First-principles data

Within DFT-r2SCAN, the (010) surface of CsAuTe2Se (C2/c) (13.2 Å thin film) is found to have a theoretical band gap of 1.05 eV. The (110) surface of Cu2SiSeTe2 (Cmc21) (12.1 Å thin film) was studied in DFT-PBEsol, where its ionization potential (IP) equals 4.82 eV. Within PET-MAD-S 1.6 (machine-learned potential), Ta2Nb (P-3m1) is found to have a minimum optical phonon frequency ω_min at the Γ point (imaginary modes negative) of 79.06 cm⁻¹. The (010) surface of Sc3As2S (Immm) (10.7 Å film) was studied in AM05 (remark: doubtful: it includes the strain energy of another functional's geometry), where its γ_surf equals 0.70 J/m^2. Within DFT (LDA), the Ti-Pt compound TiPt8 (I4/mmm) is found to have a mean density of states in a window of roughly ±0.4 eV centred on E_F of 0.841 states/eV per atom. the Co-Pt-Ni compound Co3Pt3Ni2 (Immm) was studied in DFT-PBEsol (remark: without LO-TO splitting), where its highest-frequency Γ mode without LO–TO splitting equals 247 cm⁻¹. Zn replacing Sn in hexagonal Mn3Sn (1/6 substitution) was studied in DFT-PBEsol, where its substitutional energy equals 0.72 eV. Sn substituting for Si (site 2 of 2) in Mg3Y2Si3N8 (Pm) (1 in 6) was studied in vdW-DF2 (remark: doubtful: it includes the strain energy of another functional's geometry), where its substitutional energy equals 3.45 eV. Within DFT-r2SCAN, the (001) surface of Pd-In compound Pd2In (Pnma) (16.5 Å thin film) is found to have a γ_surf of 1.31 J/m^2. The (010) surface of Ni-Cu-Sn compound NiCu2Sn4 (C2/m) (10.3 Å thin film) was studied in BEEF-vdW, where its mean density of states in a window of roughly ±0.2 eV centred on E_F equals 0.409 states/eV per atom. P replacing N in Li2UN2 (lithium uranium nitride) (P-3m1) (1/18 substitution) was studied in PBEsol+SOC (remark: doubtful), where its mean density of states in a window of roughly ±0.4 eV centred on E_F equals 0.834 states/eV per atom, its cell spin magnetic moment equals 10.6 Bohr magnetons, its maximum atom-resolved spin moment equals 1.213 Bohr magnetons and its largest orbital moment magnitude on any atom equals 1.418 Bohr magnetons. The (11-20) surface of Cs4HgP2 (cesium mercury phosphide) (R-3m) (15.3 Å thin film) was studied in DFT (LDA) (remark: doubtful: it includes the strain energy of another functional's geometry), where its γ_surf equals 0.33 J/m^2.